DFT results

Ta₆Mo₅Ir (Immm, No. 71) by r2SCAN meta-GGA -> absorption cross section per unit volume of a small sphere in water from 400 to 700 nm 11 μm²/μm³, absorption cross section per unit volume of a small sphere in water from 700 to 1350 nm 4.6 μm²/μm³
Ag₃PS₃ (R3c, No. 161) by r2SCAN meta-GGA -> formation energy relative to the convex hull 66 meV/atom, atomization energy per atom 3.14 eV per atom, crystallographic density D_x 5.05 g/cm3
YIr2B (P6222) by r2SCAN meta-GGA -> density of states at the Fermi level with spin-orbit coupling 0.54 per eV per atom, cohesion energy calculated with SO coupling 6.50 eV per atom
V8W5 (R-3m) by r2SCAN meta-GGA -> first-neighbor distance r(V–V) 2.29 angstrom, first-neighbor distance r(V–W) 2.53 angstrom
Li₅AgCl₆ (C2/m, No. 12) by r2SCAN shifted to the HSE06 gap -> long-wavelength index of refraction 1.75, electronic part of the relative permittivity (ε_el) 3.06, RI at 589 nm 1.77, long-wavelength birefringence 0.003, 589 nm birefringence 0.004, Abbe's number 49
ScPd₇Te₂ (I4/mmm, No. 139) by r2SCAN meta-GGA -> CIELAB lightness L* 81, CIE 1976 a* coordinate 0.00, color parameter b* 5, metric chroma C*_ab 5
In₄SnTe₇ (Pmn2₁, No. 31) by r2SCAN+SOC -> valence-band spin splitting Δ_v 100 meV, spin-splitting energy ΔE (CB) 6 meV, conduction band spin splitting parameter α_c 0.21 eV Å
Fe₂MnGa (I4/mmm, No. 139) by r2SCAN meta-GGA -> local magnetic moment on Fe 2.89 Bohr magnetons, local magnetic moment on Mn 3.51 Bohr magnetons, local magnetic moment on Ga -0.13 Bohr magnetons
Sr₂Pt₄SnGe₃ (P4̄m2, No. 115) by r2SCAN meta-GGA -> mean Bader effective charge Q_B of Sr 1.44 e, mean Bader effective charge Q_B of Pt -1.09 e, mean Bader effective charge Q_B of Sn 0.60 e, mean Bader effective charge Q_B of Ge 0.29 e
TaPd₈Al₂ (Immm, No. 71) by r2SCAN meta-GGA -> CIELAB lightness L* 80, CIE 1976 a* coordinate 0.00, color parameter b* -2, metric chroma C*_ab 2
MnNiGe (P6̄2m, No. 189) by r2SCAN meta-GGA -> real part of the dielectric function at 633 nm 2.8, optical dielectric constant (imaginary part, 633 nm) 18
LaRh4Bi12 (Im-3) by r2SCAN+rVV10 -> absorption cross section per unit volume of a small sphere in water from 400 to 700 nm 12 μm²/μm³, absorption cross section per unit volume of a small sphere in water from 700 to 1350 nm 3.3 μm²/μm³